CdHgZnTe3 (space group Imm2), (010) surface, 4.5 Å film by DFT (PBE) (remark: doubtful: it includes the strain energy of another functional's geometry) → surface energy per unit area 0.1 J m-2
(100) orthorhombic WMo surface (space group Cmmm, orthorhombic), 7.9-Å-thick slab by PET-MAD-S 1.6 (machine-learned potential) → surface energy per unit area 3.9 J m-2
(010) monoclinic Ga$_2$Al$_2$P$_3$As surface (space group Cm, monoclinic), 5.9-Å-thick slab by RPBE (remark: doubtful: it includes the strain energy of another functional's geometry) → surface energy per unit area 0.6 J m-2
(11-20) trigonal TiNbAlC surface (space group P-3m1, trigonal), 7.7-Å-thick slab by DFT (PBEsol) → surface energy per unit area 2.8 J m-2
příbramite (copper antimony diselenide) (space group Pnma, orthorhombic), (010)-oriented surface, 6.1-Å-thick slab by PET-MAD-S 1.6 (machine-learned potential) → surface energy per unit area 0.3 J m-2
(001) orthorhombic Sc$_2$Pt surface (space group Pnma, orthorhombic), 12.4-Å-thick slab by PET-MAD-S 1.6 (machine-learned potential) → surface energy per unit area 1.4 J m-2
(001) C54 titanium disilicide surface, 6.4-Å-thick slab by DFT (PBEsol) → surface energy per unit area 2.1 J m-2
(10-10) wurtzite gallium mononitride surface, 8.3-Å-thick slab by r2SCAN meta-GGA (remark: doubtful: it includes the strain energy of another functional's geometry) → surface energy per unit area 2.0 J m-2